Computed values

LaYRu4P4 in P4/mmm by r2SCAN meta-GGA → linear strain along a (%) per 1% increase in volume 0.18, percentage lattice strain Δc/c at 1% volume dilatation 0.64
C6H8MnO4S2 in P21212 by r2SCAN+rVV10 → linear strain along a (%) per 1% increase in volume 0.73, axial strain ε_b (%) at a volume strain of 1% -0.03, percentage lattice strain Δc/c at 1% volume dilatation 0.30